| compound | space group | functional | remark | result |
|---|---|---|---|---|
| rhombohedral La$_{2}$Cu$_{2}$SO$_{3}$ | R$\bar{3}$m | DFT-PBEsol | doubtful | hole mass (harmonic mean over directions) 2.087 m_e |
| Na2TeF6 | P312 | WC | doubtful | hole mass (harmonic mean over directions) 3.089 m_e |
| monoclinic Al$_{4}$SeS$_{5}$ | Cm | r2SCAN+D3(BJ) | - | hole mass (harmonic mean over directions) 0.807 m_e; shear modulus (Hill average) 22.52 GPa; Young's modulus (Hill average) 57.73 GPa; energy of mixing from Al2S3 and Al2Se3 in the Cmc21 structure 10.89 meV/atom; Poisson's ratio (Hill average) 0.282 |
| orthorhombic Ag$_{2}$Al$_{2}$TeSe$_{3}$ | Fmm2 | DFT (r2SCAN) | doubtful | hole mass (harmonic mean over directions) 0.704 m_e |
| Zn2GeSi2O8 | C2/m | DFT-PBEsol | doubtful | hole mass (harmonic mean over directions) 2.417 m_e |
| orthorhombic InAl$_{2}$As$_{3}$ | Pmn2$_{1}$ | PBEsol+D3 | - | hole mass (harmonic mean over directions) 0.344 m_e |
| Lu2Si2O7 | P21/c | r2SCAN+rVV10 | doubtful | hole mass (harmonic mean over directions) 1.855 m_e |
| RbK2Bi | P-6m2 | r2SCAN+D4 | doubtful | hole mass (harmonic mean over directions) 1.552 m_e |
| orthorhombic Ga$_{2}$Al$_{3}$PAs$_{4}$ | Imm2 | LAK | - | hole mass (harmonic mean over directions) 0.259 m_e |
| AgZn2AlSe4 | Fmm2 | hybrid DFT (HSE06) | - | hole mass (harmonic mean over directions) 0.414 m_e |
| Al2SeSTe | Cc | mBJ | doubtful | hole mass (harmonic mean over directions) 2.012 m_e |
| orthorhombic Y$_{3}$Sc$_{2}$InN$_{6}$ | Pmm2 | HSEsol | - | hole mass (harmonic mean over directions) 0.415 m_e |